Q: What does PET-OMAD-S (machine-learned potential) give for cadmium germanium phosphide (CdGeP2) (Cm, No. 8)?
A: The energy relative to the I-42d order is 137.2 meV/atom.

Q: What does DFT (r2SCAN) give for silver gallium selenide (AgGaSe2) (P-4m2, No. 115) (remark: doubtful: it includes the strain energy of another functional's geometry)?
A: The energy relative to the I-42d order is 34.60 meV/atom.

Q: What does optB86b-vdW give for Al2PAs (P1, No. 1) (remark: doubtful: it includes the strain energy of another functional's geometry)?
A: The energy relative to the I-42d order is 2.780 meV/atom.

Q: What does DFT (PBEsol) give for Hf2RuPdP2 (Cm, No. 8)?
A: The energy relative to the I-42d order is 9.991 meV/atom.

Q: What does hybrid DFT (HSE06) give for HgSnAs2 (Pmm2, No. 25) (remark: doubtful: it includes the strain energy of another functional's geometry)?
A: The energy relative to the I-42d order is 22.94 meV/atom.

Task: estimate the DFT (PBEsol) result for BeSiSb2 (Amm2).
Answer: energy relative to the I-42d order 51.42 meV/atom

Task: estimate the hybrid DFT (HSE06) result for CdZnTe2 (Aem2, No. 39).
Answer: energy relative to the I-42d order 2.106 meV/atom

Q: What does BEEF-vdW give for CuGeP2 (Ama2, No. 40) (remark: doubtful: it includes the strain energy of another functional's geometry)?
A: The energy relative to the I-42d order is -0.661 meV/atom.